DFT results

With DFT-PBEsol, we obtain for a perfect crystal of hcp Ru (mode I loading normal to (112̄1) at 0 K, fixed cross-section, no shear, slip suppressed by the minimum cell size, tension positive) a normal stress at 0% strain of 0.1 GPa, a normal stress at 3% strain of 16.6 GPa, a normal stress at 6% strain of 29.0 GPa, a normal stress at 9% strain of 37.9 GPa, a normal stress at 12% strain of 44.0 GPa and a normal stress at 15% strain of 47.8 GPa.